r2SCAN on HSE06 geometries predicts that a carbon dopant on an oxygen site in monoclinic hafnium oxide (charge -1, spin 1/2, on the O site with 4 Hf at a mean 2.20 Å, about C1 symmetry, nucleus: Hf with 6 O at 2.05 to 2.29 Å and 1 C at 2.18 Å, 2.18 Å from the atom with the most spin) (remark: this charge is never the stable one; the isotropic part lacks core polarization) has an A<sub>iso</sub>(¹⁷⁷Hf) of 31.7 MHz and a dipolar ¹⁷⁷Hf hyperfine coupling constant T (A∥ = a<sub>iso</sub> + 2T) of 5.25 MHz.